First-principles data

Formula; Case; Functional; Remark; Result
α-cristobalite SiO2(101) surface with 4.9 single silanol groups per nm²; "band of the O-H stretch of hydrogen-bonded OH bonded to Si (mixed with the O-H stretch of hydrogen-bonded OH bonded to Ge; the lower in wavenumber of 2 such; one mode per cell) at the reacting site before the step Ge-O-H* + HfCl4 → Ge-O-HfCl3* + HCl (earlier: GeCl4 binds at O-H and loses Cl as HCl, then H2O replaces the grafted group's Cl with OH, releasing HCl (three times)), supercell cross-section 1.6 nm²"; r²SCAN+rVV10; -; "average length of the bonds undergoing the stretching vibration 0.981 Å; Cartesian force constant of the bonded pair projected onto the bond axis 40.8 eV/Å²; relative contribution of the named vibration to the band 75 %; hydrogen-to-oxygen distance in the hydrogen bond 1.83 Å"
a-InGaZnO4 surface at a coverage of 6.9 OH/nm²; band of the Ga-O stretch of O bonded to two Ga and two Zn (one mode per cell) at the reacting site before the step O-H* + O-ZnEt* → (O)2Zn* + C2H6 (earlier: ZnEt2 binds at O-H and loses Et as C2H6), supercell cross-section 1.2 nm²; GGA-PBEsol; one small patch, and a learned potential made the glass; average length of the bonds undergoing the stretching vibration 1.949 Å